compound & symmetry & system & method & remark & result \\
\hline
an intermediate of the gas-phase ligand exchange Ti(CH3)Cl3 + AlH3 → TiH(CH3)Cl2 + AlH2Cl & - & singlet, with both the old and the new bonds & ωB97M-V//ωB97X-D3(BJ) & not checked against measurements & H − H(separated reactants) at 298 K -81.0 kJ/mol \\
C & Fd-3m & substitutional gadolinium impurity (Gd$_\text{C}$), using elemental reference phases for the atomic chemical potentials & r²SCAN with HSE06 band edges & not converged with the cell's size; the guest's 4f shell is frozen; not checked against measurements & formation energy (E$_F$ = E$_g$/2) 17.39 eV; favored charge state for the Fermi level at the gap center -1 e \\